PBEsol run on trigonal Zr₂Ni₁₂Si₇ (#147) finished: density of electronic states g(E) within roughly 0.4 eV on either side of the Fermi level = 0.530 states/eV per atom
HSE06 run on trigonal Sr₃TaGa₂O₉ (#164) finished: density of electronic states g(E) within roughly 0.4 eV on either side of the Fermi level = 0.348 states/eV per atom